First-principles data

1. reaction Ru(C6H6)(tmm)(g) + 10/3 HCHO(g) → Ru(s) + 5 C2H2(g) + 10/3 CO(g) + 13/3 H2(g), tmm: trimethylenemethane: CCSD(T) with measured sublimation enthalpies change in enthalpy on reaction, ΔH, at 298 K 8.91 eV
2. the reaction Mo(N(CH3)2)4(g) + 2 chd(g) → Mo(s) + 2 cyclo[CH2CH2CH2CH2CHCH](g) + 4 CH3NCH2(g), chd: 1,3-cyclohexadiene: ωB97M-V with measured sublimation enthalpies (remark: this method missed its lab check) change in enthalpy on reaction, ΔH, at 298 K -0.60 eV
3. reaction Ir(cod)Cp(g) + 13 NH3(g) → Ir(s) + 13 HCN(g) + 43/2 H2(g), cod: 1,5-cyclooctadiene: CCSD(T) with measured sublimation enthalpies change in enthalpy on reaction, ΔH, at 298 K 21.86 eV
4. process that consumes Rh(CH2CHCH2)3(g) and 18 H2O(g) and evolves 9 CO2(g) and 51/2 H2(g) per atom of solid rhodium deposited: ωB97M-V with measured sublimation enthalpies (remark: this method missed its lab check) change in enthalpy on reaction, ΔH, at 298 K 5.95 eV